Formula, Space group, System, Method, Remark, Result
MgIn2HfN4, "P2/m, monoclinic", -, HSE06, -, optical absorption threshold at 10 per micron 3.812 eV; reflectance at 589 nm 21.36 %; RI at 589 nm 2.719; k at 589 nm 0.000; RI at 193 nm 2.721; k at 193 nm 1.692
Al6N3As2Bi, Cm, -, r2SCAN, -, mean atomic volume 17.0 Å³ per atom
FeCo2PtN, "P4/mmm, tetragonal", +1% biaxial strain in the (001) plane, SevenNet-0 (machine-learned potential), -, mean atomic volume 10.8 Å³ per atom
C5FeO5, C2/c, at 1 GPa, r2SCAN+rVV10, -, computed Eg^dir 3.810 eV
NaClF6, "R-3m, rhombohedral", -, PBEsol, -, formation energy per atom -1.17 eV atom⁻¹
Sc2S2Te, "Immm, orthorhombic", -, PET-OMat-S (machine-learned potential), -, formation energy per atom -1.67 eV atom⁻¹
Pb3SSeTe, "Imm2, orthorhombic", -, r2SCAN, -, ρ_calc 7.848 g/cm^3; average nearest-neighbor distance 3.039 Å; lattice constant a 4.393 Å; lattice constant b 6.271 Å; c lattice constant 13.21 Å; mean bond length between the Pb site and its 6 nearest neighbours 3.122 Å
La2TaN3O, Immm, -, r2SCAN, -, mean atomic volume 14.9 Å³ per atom
Ti6CrSb2, "Amm2, orthorhombic", -, r2SCAN-L, "doubtful: the average over energy may be far from the value at the Fermi level itself, and can even change the other way", density of states N(E) averaged over approximately EF ± 0.2 eV 1.075 states/eV per atom
NiPtCuAl3, Pmm2, at 2.5 GPa, LAK, -, density of states N(E) averaged over approximately EF ± 0.2 eV 0.406 states/eV per atom
LiYTi2O6, "R3, rhombohedral", +1% uniaxial strain along [11-20], r2SCAN, doubtful, electron effective mass m* 1.93 m_e
C2HCl5, "Pnma, orthorhombic", at 1 GPa, LC-ωPBE, -, computed band gap 12.29 eV
BaAl2ZrO6, P4/mmm, -, evGW0@r2SCAN, -, computed Eg^dir 3.809 eV
AgCu2O4, Imma, -1% biaxial strain in the (010) plane, MS0, -, density of states N(E) averaged over approximately EF ± 0.4 eV 0.413 states/eV per atom
InSH, "Pm, monoclinic", -2% uniaxial strain along [001], HSE06+D3, -, computed band gap 2.75 eV
CoPt2Ni5, "I4/mmm, tetragonal", -0.75% uniaxial strain along [001], PBEsol, -, "density of states N(E) averaged over approximately EF ± 0.2 eV 1.377 states/eV per atom; spin polarisation near the Fermi level -67.03 %; maximum spin magnetic moment on a single atom 1.863 μ_B; strain energy per atom 0.244 meV atom⁻¹; uniaxial stress (+ tensile, − compressive) -1.001 GPa"
ordered Rb0.5K0.5PbAs, "P3m1, trigonal", -, PBEsol, -, computed band gap 0.46 eV
Mg3SSe2, "P3m1, trigonal", -, HSE06, -, computed Eg^dir 3.657 eV; mh* (harmonic average over directions) 0.753 m_e
Ni2Cu3, "Immm, orthorhombic", +2% biaxial strain in the (100) plane, HISS, "doubtful: the cells may be in different spin or electronic states, so their differences needn't come from the stated change", density of states N(E) averaged over approximately EF ± 0.2 eV 0.245 states/eV per atom; spin polarisation near the Fermi level -13.68 %; maximum spin magnetic moment on a single atom 0.978 μ_B; strain energy per atom 42.23 meV atom⁻¹
IrCuS4, "Cmmm, orthorhombic", -, vdW-DF, -, formation energy per atom -0.16 eV atom⁻¹
NiAgIn4, "P4/mmm, tetragonal", -, LDA, doubtful: it includes the strain energy of another functional's geometry, formation energy per atom -0.11 eV atom⁻¹
Al7Mn2, "C2/m, monoclinic", -, PET-OMat-S (machine-learned potential), -, formation energy per atom -0.19 eV atom⁻¹
MnCu4Al5, "P4/mmm, tetragonal", -, rSCAN, -, density of states N(E) averaged over approximately EF ± 0.2 eV 0.271 states/eV per atom; maximum spin magnetic moment on a single atom 2.568 μ_B
ordered Hg0.5Zn0.5S0.25Se0.75, "R3m, rhombohedral", -, MS-PBEl, doubtful: it includes the strain energy of another functional's geometry, formation energy per atom -0.37 eV atom⁻¹